Task: estimate the r2SCAN+rVV10 result for a C atom (in C5H13O2Si; bonded to 2 H and 2 C) of the adsorbed product of the step O-H* + Si(nPr)(OMe)3 → O-Si(nPr)(OMe)2* + MeOH on α-cristobalite SiO2(101) with 4.9 single silanols per nm² (coverage 0.61 per nm²) (remark: the product may have lower forms).
Answer: C–H bond length 1.09 Å, smallest bonded C–C distance 1.52 Å, maximum C–C bond length 1.54 Å and height relative to the topmost heavy atom of the surface before adsorption 1.7 Å